Computed values

r2SCAN+rVV10 run on free-standing h-BN monolayer with one NO molecule on it and a four-atom pore (one N and its three neighbours removed) whose 6 edge atoms are replaced by O, translocation transition state finished: maximum guest harmonic frequency in the rigid-sheet approximation = 2005 1/cm, 2nd highest harmonic normal-mode frequency of the guest with all host atoms fixed = 280 1/cm, guest harmonic frequency ω (mode 3 in descending order, sheet held stationary) = 246 1/cm, harmonic wavenumber of guest mode 4 in descending order of frequency (sheet held fixed) = 236 1/cm, harmonic wavenumber of guest mode 5 in descending order of frequency (sheet held fixed) = 173 1/cm, wavenumber of the imaginary mode along the path with the sheet atoms held in place = 127 1/cm